Within rev-vdW-DF2, the reaction Si2Cl6* → SiCl2SiCl3* + Cl* on Ni-terminated δ-Ni2Si(100) (axes b < a < c) precovered with 1.9 PF3 per nm² (cell cross-section 1.05 nm^2) is found to have a breaking Cl-Si bond distance at the TS of 2.12 angstrom, a rigid-slab imaginary frequency at the first-order saddle point, given as a positive number of 103 cm-1, a net adsorbate charge at the transition state from Bader analysis of -0.06 e and a zero-point energy correction to the forward activation energy of -0.01 eV.